First-principles data

We ran r2SCANh on RbGdS2 [P63/mmc, No. 194] and found that its highest spin moment of any atom is 6.798 Bohr magnetons. When C6H18Cr2N12 [R-3] (at 1 GPa) is calculated with HSE06, the highest spin moment of any atom is 2.724 Bohr magnetons. When NaMnAsO4 [I-4] (spins up-up-down) is calculated with r2SCAN, the highest spin moment of any atom is 4.452 Bohr magnetons and the relative total energy (ferromagnetic start = 0) is -2.001 meV per Mn atom. When U4Te3O4 [I4/mmm] (+4.5% uniaxial strain along [001]) is calculated with PBEsol+U, the highest spin moment of any atom is 2.512 Bohr magnetons. We ran PBEsol+U on Gd6UO12 [R-3, No. 148] and found that its highest spin moment of any atom is 6.830 Bohr magnetons. When NaFeH3 [P63/mmc] (spins parallel) is calculated with r2SCAN (remark: doubtful: the result may have an error that comes from the set-up or the analysis), the highest spin moment of any atom is 1.780 Bohr magnetons. We ran HSE06 on Fe8GaN4 [I4/m] and found that its highest spin moment of any atom is 3.156 Bohr magnetons. When LaCmBr3Cl3 [P-6] is calculated with MVS, the highest spin moment of any atom is 6.575 Bohr magnetons. When C14H24N2NiO15P4 [C2/c, No. 15] ((001) plane strained biaxially by +2%) is calculated with optB86b-vdW+U, the highest spin moment of any atom is 1.796 Bohr magnetons. When Na2MnSnSe4 [I-4, No. 82] (-1.2% uniaxial strain parallel to [001]) is calculated with PBEsol, the highest spin moment of any atom is 4.106 Bohr magnetons, the strain energy per atom is 0.067 meV per atom and the σ (uniaxial, tension positive) is -0.042 GPa. When AgCrTe2 [Cm, No. 8] is calculated with N12 (remark: not the ground state), the highest spin moment of any atom is 2.841 Bohr magnetons. We ran HSE12s on RbCuMnTe2 [I-4m2] (-2.4% uniaxial strain along [001]) and found that its highest spin moment of any atom is 4.540 Bohr magnetons. We ran optB88-vdW on β-oxygen (O) (external pressure of 1.5 GPa) and found that its highest spin moment of any atom is 1.000 Bohr magnetons. When NiGaSi2O6 [R3, No. 146] (ordering with R3 symmetry, 23% of pairs unlike) is calculated with r2SCAN, the highest spin moment of any atom is 1.629 Bohr magnetons. When NdCuSn3 [I4mm, No. 107] is calculated with WC (remark: not the ground state), the highest spin moment of any atom is 3.486 Bohr magnetons. We ran HSE06 on InCr4NiSe8 [F-43m] (+0.75% uniaxial strain along [001]) (remark: doubtful) and found that its highest spin moment of any atom is 3.209 Bohr magnetons.